Crystal & Space group & Method & Result \\
\hline
Cs2LiAl3F12 & R-3m & DFT-r2SCAN & in-plane electron effective mass m*$_{ab}$ 0.52 m0; electron effective mass along [001] 0.49 m0 \\
NiCr$_{3}$S$_{6}$ & R$\bar{3}$, rhombohedral & DFT-r2SCAN & PDOS(E$_{F}$) of nickel 3d orbitals per eV per atom of Ni 0.36; PDOS(E$_{F}$) of chromium 3d orbitals per eV per atom of Cr 0.36; PDOS(E$_{F}$) of sulfur 3p orbitals per eV per atom of S 0.46 \\
Ti$_{2}$CrIr$_{2}$AuAl$_{2}$ & P$\bar{4}$m2, tetragonal & DFT-r2SCAN & elastic constant C$_{11}$ 296 GPa; elastic constant C$_{12}$ 94.5 GPa; elastic constant C$_{13}$ 171 GPa; elastic constant C$_{33}$ 250 GPa; elastic constant C$_{44}$ 117 GPa; elastic constant C$_{66}$ 51.0 GPa \\
C$_{15}$H$_{20}$ClNO$_{3}$ & P$\bar{1}$, triclinic & DFT-r2SCAN & non-SOC r2SCAN band gap 3.86 eV \\
Sc$_{6}$CuSe$_{2}$ & P$\bar{6}$2m, hexagonal & DFT-r2SCAN & logarithmic derivative of the magnetic moment with respect to volume 3.94; bulk modulus 79.8 GPa \\
BiCo$_{2}$GaS$_{6}$ & P2$_{1}$/m, monoclinic & r2SCAN shifted to the HSE06 gap & computed energy difference ΔE (absorption onset minus band gap) 0.53 eV; direct optical absorption onset E$_{onset}$ at 10 μm⁻¹ 1.96 eV; direct optical absorption coefficient α at λ = 589 nm 17 per μm; ideal solar cell efficiency for a 0.5 μm thick absorber with direct absorption only 17.9 % \\
Co(NH$_{3}$)$_{3}$(CN)$_{3}$ & R$\bar{3}$, rhombohedral & r2SCAN+rVV10 & 1s-projected electron count per H site in the occupied bands 0.4; normalized first moment of the occupied H 1s projected density of states about the VBM -6.51 eV \\
Ba2Cu3AmO6 & P4/mmm & DFT-r2SCAN & computed band gap 0.00 eV \\